Simulation summary

[B3LYP-D4/C-PCM] TS for Al-N bond breaking by H2O in the AlCl2(H2O)-NH2 cluster model of AlN, in water, 3 further explicit waters, in pure water, hydrolysis; at this point: Al-N breaks: d(Al–N) for the bond to the leaving group = 2.951 Å, magnitude of the imaginary vibrational frequency = 166 cm-1